Simulation summary

With r2SCAN+rVV10, we obtain for ZrSeS/MoSSe bilayer an adhesion energy of 15.6 meV Å⁻², an interlayer distance d of 3.45 Å and an interface dipole of 0.0711 eV.